{"formula": "HfZrO4", "sg": "Cmmm", "case": "interstitial As", "xc": "DD-RSH-CAM", "remark": "a lower state may be missing; the guest may have taken a host atom's site; an unsure finite-size correction; this method missed its lab check", "transition level above valence band (+5/+3) [eV]": 3.04, "transition level below conduction band (+5/+3) [eV]": 3.41}
{"formula": "Al3Ti", "sg": "I4/mmm", "case": "free-standing (101) slab, 0.79 nm thick,, D022 structure, 9 atomic layers, both faces Al-terminated and cut 0.87 Å above the next Al layer", "xc": "PBEsol on rescaled r2SCAN geometries", "remark": "not checked against measurements", "excess energy over the bulk crystal (0 K, surplus atoms referred to Al metal) [eV/atom]": 0.424, "excess energy per nominal surface area (0 K, surplus atoms referred to Al metal) [J/m²]": 1.71}
{"formula": "diffusion of the Ni self-interstitial along the Σ11 (113)[1-10] symmetric tilt grain boundary in fluorite NiSi2", "xc": "PBEsol", "remark": "not checked against measurements; the defect's lowest form includes an antisite, and might come apart; a path might leave an antisite behind", "migration barrier (along [33-2]) [eV]": 1.59, "migration barrier in the easiest direction minus the bulk's [eV]": -1.00, "migration barrier in the easiest direction minus the bulk's, plus the segregation energy [eV]": -2.48}
{"formula": "diamond cubic Si", "sg": "Fd-3m", "case": "vacancy neighboring a substitutional Ge atom, charge +2, atom: Si with 3 Si at 2.35 to 2.38 Å and 1 Ge at 2.41 Å, 2.4 Å from the defect", "xc": "HSE06 ΔSCF on r2SCAN geometries", "remark": "such values missed their lab check; one k-point can split like atoms by about 0.3 eV; the frozen core may make Si's shifts 10 to 20% too large", "core-level Si 2p binding-energy shift (relative to the perfect crystal) [eV]": 0.55}
{"formula": "an isolated pair of neutral Cl and Ru atoms", "case": "lowest electronic state found, spin-unrestricted", "xc": "scalar-relativistic LDA", "remark": "unlike r2SCAN's", "net number of unpaired spins (1.3 Å apart)": 1, "net number of unpaired spins (1.4 Å apart)": 1}
{"formula": "0.25 ML O(hcp)/Ru(0001)-(2×2)", "case": "F atom (bonded to 3 Ru of the surface) of reacted CF (split into CO (with O from the slab, on Ru) and F (on Ru)), coverage = 0.99/nm2", "xc": "RPBE ΔSCF on r2SCAN+rVV10 geometries", "remark": "its lab check passed, but had no case like this; other products may be lower", "core-level F 1s binding energy (from the Fermi level, calibrated to one measured line) [eV]": 683.08}
{"formula": "the reaction Al(C2H5)2(acac)* → Al(C2H5)2* + acac* on Al/Ni-terminated NiAl(110)", "case": "acac: acetylacetonate", "xc": "harmonic transition-state theory on RPBE//rev-vdW-DF2", "remark": "DFT didn't follow the whole path", "log10 of the backward rate constant in s⁻¹ (300 °C, per site at unit coverages)": -2.8, "log10 of the reaction probability per collision from the gas (300 °C)": -27.2}
{"formula": "Ge (Fd-3m) with N on 1.56% of the Ge sites (6.8×10²⁰ cm⁻³)", "case": "periodic array of neutral dopants, at the undoped r2SCAN lattice, no spin-orbit coupling, conduction band edge taken at L", "xc": "r²SCAN", "remark": "not checked against measurements; the band edge that is followed isn't the host's outermost in this method", "calculated band gap of the undoped host [eV]": 0.448}